Crystal, Theory, Remark, log10 k_des (s⁻¹) at 200 °C, log10 k_des (s⁻¹) at 300 °C, log10 k_des (s⁻¹) at 400 °C
I2 adsorbed on Ni/Si-terminated NiSi(111), detailed balance with unit sticking on rev-vdW-DF2, "this method missed its lab check on binding energies; some starts fell apart, so it may be short-lived", 5.3, 7.0, 8.1
CH3CH2CH3 adsorbed on Ru(10-15), detailed balance with unit sticking on r²SCAN+rVV10//rev-vdW-DF2, the same calculation in rev-vdW-DF2 missed its lab check on binding energies, 6.5, 8.1, 9.2
surface-bound Br atom on Al-terminated Al3Ta(110), detailed balance with unit sticking on r²SCAN+rVV10//rev-vdW-DF2, the same calculation in rev-vdW-DF2 missed its lab check on binding energies, -22.6, -16.3, -11.8
CH4 adsorbed on Mo(110), detailed balance with unit sticking on r²SCAN+rVV10//rev-vdW-DF2, the same calculation in rev-vdW-DF2 missed its lab check on binding energies, 10.8, 10.9, 10.9
SiCl(CH3)3 adsorbate on W(110), detailed balance with unit sticking on rev-vdW-DF2, this method missed its lab check on binding energies, 9.3, 10.4, 11.1
SiF2I2* on Si-terminated PtSi(011) (setting with b < a < c), detailed balance with unit sticking on optB88-vdW//rev-vdW-DF2, the same calculation in rev-vdW-DF2 missed its lab check on binding energies, 11.2, 12.1, 12.8
Ti(CH3)2Cp2 adsorbed on Al-terminated Al3Ti(110), detailed balance with unit sticking on optB88-vdW//rev-vdW-DF2, "the same calculation in rev-vdW-DF2 missed its lab check on binding energies; some starts fell apart, so it may be short-lived", 10.1, 11.3, 12.1
HCN on the mixed aluminum/nickel-terminated NiAl (110) surface, detailed balance with unit sticking on r²SCAN+rVV10//rev-vdW-DF2, the same calculation in rev-vdW-DF2 missed its lab check on binding energies, 1.1, 3.8, 5.7
SiCl2I2 on CsCl-type RuSi(110) terminated by both Ru and Si, detailed balance with unit sticking on optB88-vdW//rev-vdW-DF2, "the same calculation in rev-vdW-DF2 missed its lab check on binding energies; some starts fell apart, so it may be short-lived", 6.3, 8.1, 9.3
cyclo-C(CHCH3)CHCHCHCH adsorbed on Ir(111), detailed balance with unit sticking on optB88-vdW//rev-vdW-DF2, the same calculation in rev-vdW-DF2 missed its lab check on binding energies, -16.8, -10.5, -6.0
SiI3OC(CH3)(CHC(CH3)(O)) on the Si-terminated IrSi(011) surface (b < a < c), detailed balance with unit sticking on r²SCAN+rVV10//rev-vdW-DF2, "the same calculation in rev-vdW-DF2 missed its lab check on binding energies; a lower, chelated state may have been missed", -10.5, -5.2, -1.5
SiBrCl3 surface species on a Mo5Si3(110) slab with silicon termination, detailed balance with unit sticking on optB88-vdW//rev-vdW-DF2, the same calculation in rev-vdW-DF2 missed its lab check on binding energies, 11.3, 12.1, 12.6
Co(CH2CHCH2)(CO)3 adsorbed on Al/Co-terminated CoAl(110), detailed balance with unit sticking on rev-vdW-DF2, this method missed its lab check on binding energies, 11.2, 12.4, 13.2
SiF2I2 adsorbate on the silicon-terminated (112) face of tetragonal-phase MoSi2, detailed balance with unit sticking on r²SCAN+rVV10//rev-vdW-DF2, the same calculation in rev-vdW-DF2 missed its lab check on binding energies, 11.7, 12.6, 13.1
AlHF2 on the mixed aluminum/rhodium-terminated RhAl (110) surface, detailed balance with unit sticking on rev-vdW-DF2, this method missed its lab check on binding energies, -10.3, -5.6, -2.3
Al(N(CH3)2)Br2 adsorbate on a γ-TiAl(110) slab with a terminating Al layer, detailed balance with unit sticking on r²SCAN+rVV10//rev-vdW-DF2, the same calculation in rev-vdW-DF2 missed its lab check on binding energies; the slab's lower magnetic state isn't used, -9.3, -4.5, -1.2